{"compound": "CaSiAs2", "space_group": "I-42d", "method": "r2SCAN meta-GGA", "atomic volume [Å3/atom]": 24}
{"compound": "Lu2OCl4", "space_group": "P42/n", "method": "r2SCAN meta-GGA", "incompressibility [GPa]": 40}
{"compound": "(001) VRb3Se4 surface", "space_group": "Pnma", "system": "slab: large", "method": "the study of adsorption in HSE06+D4 (starting from r²SCAN+rVV10's structures)", "H adsorption energy (HSE06+D4) [eV]": 0.00}
{"compound": "ScYSeS", "space_group": "R3m", "method": "r2SCAN meta-GGA", "density [g/cc]": 4.88, "decomposition energy (negative if stable) [meV per atom]": 11, "cohesive energy E_c [eV atom⁻¹]": 5.48, "DOS at E_F [per eV per atom]": 0.12}
{"compound": "(101) RhPO4 surface", "space_group": "Pnma", "method": "r2SCAN meta-GGA", "surface energy σ [J/m²]": 1.3}
{"compound": "GaB3As4", "space_group": "I-42m", "method": "HSE06 hybrid DFT", "calculated energy gap [eV]": 1.5}
{"compound": "Ta9S5", "space_group": "Aem2", "method": "r2SCAN meta-GGA", "elastic shear modulus [GPa]": 76, "E-modulus [GPa]": 194}
{"compound": "Cu4ScP2", "space_group": "P42/mnm", "method": "r2SCAN meta-GGA", "density [g/cc]": 6.47, "decomposition energy (negative if stable) [meV per atom]": 6, "cohesive energy E_c [eV atom⁻¹]": 4.31, "DOS at E_F [per eV per atom]": 0.24}